At the DFT (r2SCAN) level, YBiV2O8 [I-4] shows a mass density of 5.96 g/cm³, a ΔE vs. competing phases of 15 meV/atom and an E_coh per atom of 5.90 eV atom⁻¹. According to hybrid DFT (HSE06), PbCN2 [Pnma] has a theoretical smallest direct gap of 2.88 eV and a theoretical electronic band gap E_g with SOC included of 2.40 eV.